Computed values

| Crystal | Space group | Method | Hole mass (harmonic mean over directions) [m_e] |
|---|---|---|---|
| ScGaSi2O7 | C2 | LDA | 2.166 |